Simulation summary

r²SCAN gives a Ga atom (bonded to 4 O; 3.18 Å from the defect) at interstitial H (charge -1; as H on metal; nearest metals In at 1.9 Å, In at 2.0 Å, In at 2.3 Å, Ga at 3.2 Å and In at 3.3 Å) in amorphous In-Ga-O with In:Ga = 2:1 (remark: not checked against measurements; a learned potential made the glass; usually not the lowest form at this charge; without the cell's charged background, about 0.2 eV higher per unit of positive charge; with the core hole its sign may differ) an initial-state Ga 1s binding-energy shift (relative to its element's mean in the defect-free film) of -0.39 eV and an initial-state Ga 1s binding-energy shift (relative to the same atom without the defect) of -0.27 eV.

r2SCAN+rVV10 gives an N atom (bonded to 2 C and Ta) of intact adsorbed Ta(NtBu)(NEt2)3 on pristine (010) facet of Pnma NiSi (smallest lattice constant b) (coverage 0.44 per nm²) (remark: the thin slab distorts; the surface is metastable, as it has a lower form) a shortest bond length N-C of 1.46 Å, a longest bond length N-C of 1.47 Å, a bond length N-Ta of 1.96 Å and a height above the adsorbate-free surface's top heavy atom of 3.6 Å.

r2SCAN+rVV10 on rescaled rev-vdW-DF2 geometries gives one substitutional Zr in the first layer of Ni(100) in its ferromagnetic state (remark: the same calculation in rev-vdW-DF2 missed its lab check on pure metals) a substitution energy (Zr taken from solid Zr, Ni returned to ferromagnetic solid Ni) of -1.83 eV and a segregation energy (from the like site 5.2 Å deep, negative if this site is favored) of -1.32 eV.

ωB97M-V//ωB97X-D3(BJ) predicts that the protonolysis channel of the gas-phase WCl6 + CH3C(O)OH reaction leading to W(CH3C(O)O)Cl5 + HCl (remark: this method missed its lab check on activation energies; part of the path wasn't followed, so the barrier may be higher) has an activation enthalpy at 298 K (from separated reactants, singlet path) of 67.4 kJ/mol.

ωB97M-V//ωB97X-D3(BJ) predicts that the homogeneous gas-phase protolytic reaction between PtHCl(CO)2 and H2 producing PtH2(CO)2 and HCl (remark: this method missed its lab check on transition metals' reaction enthalpies) has a reaction enthalpy at 298 K of 29.4 kJ/mol, a Gibbs energy of reaction at 100 °C and 1 bar of 21.1 kJ/mol, a Gibbs energy of reaction at 200 °C and 1 bar of 18.8 kJ/mol, a Gibbs energy of reaction at 300 °C and 1 bar of 16.6 kJ/mol and a Gibbs energy of reaction at 400 °C and 1 bar of 14.5 kJ/mol.

r2SCAN+rVV10 predicts that the band of the Hf-F stretch of F bonded to two Hf (mixed with the skeletal bend at Hf bonded to four F and three O; skeletal bend at Hf bonded to three F and four O; the lower in wavenumber of 2 such; 3 modes per cell) on fluorinated monoclinic HfO2(-111), with 18.3 F per nm² (1.3 nm² cell) (remark: not checked against measurements; less sure, as it couples to atoms that were held) has an infrared intensity (per cell, field normal to the surface) of 9.3 km/mol.

HSE06-D3//r2SCAN+rVV10 predicts that O3 adsorbed on hydroxylated α-Al2O3(0001), with 5.1 terminal OH and 5.1 bridging OH per nm² (coverage 0.73 per nm², intact) (remark: not checked against measurements; a bond of the surface opens) has an adsorption energy (negative if bound) of -0.01 eV.

r2SCAN+rVV10//rev-vdW-DF2 predicts that an Al(CH3)3 adsorbate on Al-terminated Al3Ti(110) bearing 15.0 F atoms nm⁻² (1.4 nm² cell) (remark: the same calculation in rev-vdW-DF2 missed its lab check on clean surfaces; the surface itself rearranges; the layer has a lower arrangement that the search missed; may include a further rebuilding of the surface) has an adsorption energy (negative if bound) of -0.92 eV.

binary-encounter-Bethe (BEB) theory on Hartree-Fock orbitals with an ωB97M-V threshold gives gaseous GaMe2(iPr-amd) (name: (N,N'-diisopropylacetamidinato)dimethylgallium) (remark: not checked against measurements) an electron-impact ionization rate coefficient (Maxwellian electrons, kT = 2 eV) of 8.7e-16 m³/s, an electron-impact ionization rate coefficient (Maxwellian electrons, kT = 3 eV) of 6.2e-15 m³/s, an electron-impact ionization rate coefficient (Maxwellian electrons, kT = 5 eV) of 4e-14 m³/s and an electron-impact ionization rate coefficient (Maxwellian electrons, kT = 10 eV) of 2.1e-13 m³/s.

r²SCAN gives an additional germanium atom in the amorphous TiO2 matrix (mean over cells' lowest sites) (remark: not checked against measurements; a learned potential made the glass; a charge between them is left out, as it didn't stay on the guest) a transition level above valence band (+4/+2) of 2.39 eV.

r²SCAN gives an O atom (bonded to 4 In at 2.13 to 2.25 Å) in amorphous indium gallium zinc oxide with an atomic ratio of In:Ga:Zn = 3:1:1 (defect-free, quenched sample 8) (remark: such values missed their lab check; a learned potential made the glass; the sign means little, as η is near 1) a quadrupole coupling C_Q of ¹⁷O of 2.69 MHz and a field-gradient asymmetry η of 0.97.

r²SCAN gives the Σ9 (114) twin boundary in B20 CoSi a shortest Co-Co distance of 2.47 Å, a shortest Co-Si distance of 2.16 Å and a shortest Si-Si distance of 2.28 Å.

r²SCAN predicts that Cl on the Al site at the coincidence interface between RuAl(110) and O-terminated α-quartz SiO2(0001) (substituting for Al 0.6 Å from the interface plane, one solute atom per 1.26 nm², matched at 10:6 surface cells, rotated by 0°, SiO2 strained by 1.1% and -1%) (remark: not checked against measurements; an idealized interface, with no sites tried inside the SiO2; the partner has distorted; may not be fully relaxed; the host has moments that may be an artifact; the interface was relaxed in a higher electronic state) has a segregation energy from a substitutional site in bulk RuAl (negative if bound) of -3.73 eV.

r2SCAN on HSE06 geometries gives a Sc(Hf) center in tetragonal HfO4Si in I4_1/amd (charge 0, spin 1/2, about C1 symmetry, nucleus: O with 1 Si at 1.65 Å and 2 Hf at 2.18 to 2.27 Å, 2.45 Å from the atom with the most spin) (remark: a lower, rearranged state exists; in a test radical the isotropic part was over 25% off the all-electron value) an isotropic ¹⁷O hyperfine coupling a of -37.1 MHz and an axial ¹⁷O hyperfine coupling b (A∥ = a + 2b) of -34.1 MHz.

PBEsol gives perovskite BaZrO3 (1 V_Ba + 2 H_i, 8-f.u. supercell) (lowest arrangement found, stress-free, space group Pmm2, pseudocubic axes a ≤ b ≤ c) (remark: not checked against measurements) a lattice constant a of 4.151 Å, a lattice constant b of 4.172 Å, a lattice constant c of 4.205 Å, a volume per formula unit of 72.83 Å³ and a mean bond angle at the anions that join octahedra of 167.3 degrees.

ωB97M-V//ωB97X-D3(BJ) gives the reactant complex of the gas-phase protolysis Mo((CH3)3CN)2Cl2 + CH3OH → Mo((CH3)3CN)2(CH3O)Cl + HCl (singlet) (remark: not checked against measurements) an enthalpy at 298 K relative to the separated reactants of -52.9 kJ/mol.

HSE06 predicts that a Sn(La) center in hexagonal La2O3 in P-3m1 (net spin 0 μB at charge -1 and 1 μB at charge -2, in a metastable form at charge -1) (remark: one charge is never the lowest (negative U); the host also self-traps holes; such energies were too low in their lab check) has a vertical emission energy if radiative (hole capture at charge -2) of 3.07 eV.

RPBE on r2SCAN geometries predicts that one impact of a neutral 75 eV Ar atom on bare (110) face of Mo (incident along the normal, on a line that passes 0.87 Å from Mo at the top and 0.84 Å from Mo 2.1 Å below the top, slab at 0 K) (remark: not checked against measurements; not converged with the k-mesh; one trajectory, not a mean) has a lasting energy change (of the relaxed slab and whatever left it, at rest, over the untouched slab and the free projectile) of 7.50 eV.

r²SCAN gives a Ga atom (bonded to 4 O; 2.99 Å from the defect) at an O vacancy (charge 0; the missing O was bonded to 3 In; nearest metals In at 1.6 Å, In at 2.2 Å, In at 2.6 Å, In at 2.8 Å and Ga at 3.0 Å) in amorphous In-Ga oxide (In:Ga = 3:1) (remark: not checked against measurements; a learned potential made the glass; with the core hole its sign may differ) an initial-state Ga 1s binding-energy shift (relative to its element's mean in the defect-free film) of 0.05 eV and an initial-state Ga 1s binding-energy shift (relative to the same atom without the defect) of 0.00 eV.

ωB97X-D3(BJ) predicts that the gas-phase protolysis MoO2Cl2 + PH3 → MoO2(PH2)Cl + HCl has a reaction entropy at 298 K and 1 bar of 2.9 J/(mol K) and a zero-point contribution to the reaction enthalpy of -3.9 kJ/mol.

r2SCAN+rVV10 predicts that the etch step CF4(g) → CF3 (on 1 O and 1 Zr) + F (on 2 Zr) (CF4 breaking its C-F bond) on clean m-ZrO2 (001) surface (1.07 nm² cell) (remark: the surface is metastable, as it has a lower form) has a change in the cell's outward dipole (with the products adsorbed, from the surface before the step) of -0.17 e Å.

HSE06 predicts that a vanadium-for-indium substitution in bixbyite In2O3 (charge +1, spin 1/2, on the In site with 6 O at a mean 2.19 Å, about C2 symmetry, nucleus: In with 6 O at 2.13 to 2.26 Å, 3.35 Å from the atom with the most spin, mean of 2 alike) (remark: the sign means little, as η is near 1) has a quadrupole coupling eQVzz/h of ¹¹⁵In of 94.9 MHz and a field-gradient asymmetry η of 0.94.

PBEsol gives a 2-atom Cu cluster on bare C54-TiSi2(001) (lowest form found, including any reaction with the surface) (remark: the same calculation in r2SCAN+rVV10 missed its lab check; it reacts with the surface, and a lower structure may well be missing; the thin slab distorts; the surface is metastable, as it has a lower form) an energy per atom relative to the bulk metal of -0.46 eV and a binding energy per atom against free atoms (positive if bound) of 4.54 eV.

rev-vdW-DF2 gives the band of the O-H stretch of weakly hydrogen-bonded OH bonded to Si (the higher in wavenumber of 2 such; 2 modes per cell) at the reacting site before the step O-SiMe3* + AlMe3 → O-AlMe2* + SiMe4 (earlier: SiMe3(NMe2) binds at O-H and loses NMe2 as HNMe2) on Q³ α-cristobalite SiO2(101) surface (4.9 SiOH nm⁻²) (1.6 nm² cell) (remark: such values missed their lab check in r2SCAN+rVV10) a harmonic wavenumber (intensity-weighted mean) of 3608 cm-1.